Simulation summary

Formula, Case, Functional, Remark, Result
α-quartz O2Si, "O_i-H_i complex, charge 0, C1 symmetry, local vibrational mode: the 2nd highest of 2, a bend or wag of H across its bond to O, in a phonon gap", RPBE at r2SCAN's lattice, "its lab check passed, but had no case like this", harmonic vibrational frequency 970 cm⁻¹
Si, "N_i-C_Si complex, charge 0, C1 symmetry, local vibrational mode: the 2nd highest of 5", RPBE at r2SCAN's lattice, -, "harmonic vibrational frequency (64-site supercell, single k-point) 730 cm⁻¹"